We ran RPA@PBEsol on Ru2Ir in P-6m2, no. 187 (remark: doubtful: it includes the strain energy of another functional's geometry) and found that its heat of formation is -0.05 eV per atom. We ran DFT (PBEsol) on layered LiRhO2 in R-3m, no. 166 and found that its heat of formation is -1.28 eV per atom. We ran r2SCAN meta-GGA on Al3BN2P2 in P3m1, no. 156 and found that its heat of formation is -0.78 eV per atom. When Si5C3SnGe in Cm is calculated with DFT (PBEsol), the heat of formation is 0.14 eV per atom. When BaCaZnAs2 in Cmc21, no. 36 is calculated with PET-OMat-S (machine-learned potential), the heat of formation is -0.99 eV per atom. We ran r2SCAN+D3(BJ) on TeAsI in P3m1, no. 156 and found that its heat of formation is -0.24 eV per atom. When Pt3Pd3Ge2Si in Amm2 is calculated with r2SCAN meta-GGA, the heat of formation is -0.54 eV per atom. When Cu2InGaTe4 in I-4, no. 82 is calculated with MS0, the heat of formation is -0.28 eV per atom. When CuAu5 in Cmmm, no. 65 is calculated with PET-OMat-S (machine-learned potential), the heat of formation is -0.02 eV per atom. We ran optPBE-vdW on Cd2Sn2AsBiSb2 in C2, no. 5 and found that its heat of formation is -0.02 eV per atom. When TiAuZn in P4mm is calculated with DFT (PBEsol), the heat of formation is -0.30 eV per atom. We ran MACE-MPA-0 (machine-learned potential) on Sr3CaO4 in P-43m, no. 215 and found that its heat of formation is -2.76 eV per atom. When RbCuS in I4/mmm, no. 139 (relaxed from I4/mmm) is calculated with DFT (PBEsol), the heat of formation is -0.69 eV per atom. When SrTiP2O8 in C2/m is calculated with r2SCAN+D3(BJ), the heat of formation is -2.98 eV per atom. We ran HSE06 hybrid DFT on MoAgGa2 in P4/mmm, no. 123 and found that its heat of formation is 0.05 eV per atom. We ran HSE06 hybrid DFT on YPO2F2 in P-4m2 (remark: doubtful: it includes the strain energy of another functional's geometry) and found that its heat of formation is -2.34 eV per atom. We ran r2SCAN meta-GGA on Mg3Cd2HgS6 in C2/m, no. 12 (remark: doubtful: it includes the strain energy of another functional's geometry) and found that its heat of formation is -0.95 eV per atom. When Rb4Br2IClF4 in Amm2, no. 38 is calculated with DFT (PBEsol), the heat of formation is -1.88 eV per atom. We ran PET-OMat-S (machine-learned potential) on HfZrN2Se in C2/m and found that its heat of formation is -1.69 eV per atom. We ran r2SCAN+D3(BJ)-ATM on AuGaSTe in I212121, no. 24 and found that its heat of formation is -0.32 eV per atom. When ScTi3N4 in Cmmm, no. 65 is calculated with HSE06 hybrid DFT, the heat of formation is -1.89 eV per atom. We ran vdW-DF on Na2HfI6 in R-3, no. 148 and found that its heat of formation is -1.46 eV per atom. When Mg2LuNbO6 in R3 is calculated with SevenNet-0 (machine-learned potential), the heat of formation is -2.94 eV per atom. We ran DFT-LDA on BaLaScHfO6 in R3, no. 146 (remark: doubtful: it includes the strain energy of another functional's geometry) and found that its heat of formation is -3.68 eV per atom. When SnGe5S2Te4 in Cm is calculated with r2SCAN meta-GGA, the heat of formation is -0.10 eV per atom. When Sr2TiAlO6 in Fm-3m, no. 225 is calculated with r2SCAN meta-GGA, the heat of formation is -3.17 eV per atom. We ran SCAN+rVV10 on Be4Te3O in P-43m, no. 215 and found that its heat of formation is -0.67 eV per atom. When K2Mg2PSb in P4mm is calculated with TPSS, the heat of formation is -0.64 eV per atom. When BeCd4SSe4 in R3m, no. 160 is calculated with DFT (PBEsol), the heat of formation is -0.56 eV per atom. When VCr2 in C2/m is calculated with SevenNet-0 (machine-learned potential) (remark: doubtful: it relaxed to a cell whose proportions differ from the given one's by over 8%), the heat of formation is -0.12 eV per atom. We ran SCAN on ZrTiSn in P4/nmm, no. 129 (remark: doubtful: it includes the strain energy of another functional's geometry) and found that its heat of formation is -0.57 eV per atom. We ran r2SCAN meta-GGA on ZrTiCu2Si4 in P4mm, no. 99 and found that its heat of formation is -0.48 eV per atom.